First-principles data

formula	space group	case	method	remark	result
coherent Hf/TiN(100) film-substrate system, with Hf strained to the bare substrate	-	3 monolayers	r2SCAN+rVV10	-	WF 4.30 eV; shortest adlayer–N(substrate) interatomic distance, first adlayer 2.20 Å; abs(μ_spin) per atom (Hirshfeld, top layer) 0.40 Bohr magnetons; top-layer d-band center, ε_d − E_F 1.72 eV
molybdenum disilicide (MoSi2)	I4/mmm	Ni_Mo at the (110) stacking fault, with a shift of 1/4[1-11]	DFT (r2SCAN)	-	QTAIM charge of Ni in the site adjacent to the fault plane -0.21 e; nearest-neighbor distance of Ni on the site nearest the fault plane 2.388 Å; net atomic charge of Ni from Bader analysis, far from the fault -0.16 e; shortest bond length of Ni in the bulk-like region away from the fault 2.571 Å; defect relaxation volume away from the fault, in the bulk-like region -2.6 Å3
EI fragmentation FeBr(CO)3 + e⁻ → [CO]⁺ + FeBr(CO)2 + 2e⁻ (gas phase)	-	-	ωB97M-V//ωB97X-D3(BJ)	not checked against measurements; a ground state's spin is unsure	thermochemical reaction threshold ΔE(0 K) 14.75 eV
unsupported 6-cation-layer (001) slab cleaved from ferroelectric o-HfO2 (Pca21)	-	polar axis c, 1×2 cell, with 2 × (OH⁻ added on the positive face and H⁺ added on the negative face), doped with 1 Zr for Hf per 52 Å² cell, dopants in the outermost cation layer at the polarization's negative face	r2SCAN+rVV10	not checked against measurements	solution energy (taking up monoclinic ZrO2 and giving off monoclinic HfO2) -0.162 eV per Zr
a-InGaZnO (In:Ga:Zn = 2:1:1)	-	Zn atom (neighbours O at 1.90, 1.98 and 1.99 Å; H at 1.80 Å; nearest metal Zn at 2.70 Å; 1.8 Å from the defect) at an O vacancy holding one H (charge 0; as H on metal; the missing O was bonded to 1 In, 1 Ga and 1 Zn; nearest metals Zn at 2.0 Å, Ga at 2.2 Å, In at 2.2 Å, Ga at 3.0 Å and Zn at 3.5 Å)	LAK on r2SCAN geometries	not checked against measurements; a learned potential made the glass; the structure isn't a minimum in HSE06; it may ionize in a larger cell; the isotropic part lacks core polarization; this form is never the stable one in HSE06	isotropic value of the ⁶⁷Zn hyperfine A tensor 28.4 MHz; ⁶⁷Zn HFC tensor principal value of least magnitude 25.0 MHz; principal ⁶⁷Zn HFCC (middle in magnitude) 26.1 MHz; ⁶⁷Zn hyperfine tensor eigenvalue of greatest magnitude 34.1 MHz
the gas-phase reaction [Cu(NEt2)]2 → 2 Cu(NEt2)	-	-	PBE0-D3(BJ)	not checked against measurements	enthalpy change of dissociation at 298 K 239.6 kJ/mol; entropy change of the reaction at 298 K and 1 bar 193 J/(mol K)
w-indium nitride	-	titanium incorporated on the indium sublattice	r2SCAN with HSE06 band edges	a further charge may be stable; this method missed its lab check	highest stable defect charge state 1 e; lowest stable charge state 0.00 e
Mo(CH2CHCH2)Cp(CO)2 adsorbed on Mo(321)	-	-	r2SCAN+rVV10//rev-vdW-DF2	the same calculation in rev-vdW-DF2 missed its lab check on binding energies; some starts fell apart, so it may be short-lived	Gibbs adsorption energy within the harmonic approximation at 200 °C and 10 Pa -4.97 eV; Gibbs adsorption energy within the harmonic approximation at 300 °C and 10 Pa -4.62 eV; Gibbs adsorption energy within the harmonic approximation at 400 °C and 10 Pa -4.29 eV